* InGaZnO4 quenched into the amorphous state at 3 K ps⁻¹, O atom (neighbours Ga at 1.91 Å (which has 3 O), Ga at 1.99 Å (5 O), Zn at 2.04 Å (4 O), Zn at 2.09 Å (4 O); 2.94 Å from the defect) at an O vacancy (charge +1; the missing O was bonded to 2 Ga and 1 Zn; nearest metals Ga at 1.8 Å, Zn at 2.0 Å, Ga at 2.6 Å, Ga at 3.0 Å and Zn at 3.5 Å): HSE06 on r2SCAN geometries (remark: not checked against measurements; a learned potential made the glass; this form is never the stable one in HSE06) isotropic ¹⁷O hyperfine coupling -49.4 MHz, principal ¹⁷O hyperfine value (smallest in size) -40.9 MHz, principal ¹⁷O hyperfine value (middle in size) -41.2 MHz, principal ¹⁷O hyperfine value (largest in size) -65.9 MHz